1. In5I6 (space group C2/m): r2SCAN+rVV10 states at the Fermi level per eV per atom of its element (In 5s) 0.33, states at the Fermi level per eV per atom of its element (In 5p) 0.056, states at the Fermi level per eV per atom of its element (I 5p) 0.28
2. NaCuPtO4 (space group C2/m): r2SCAN+U states at the Fermi level per eV per atom of its element (Cu 3d) 0.12, states at the Fermi level per eV per atom of its element (Pt 5d) 0.48, states at the Fermi level per eV per atom of its element (O 2p) 0.24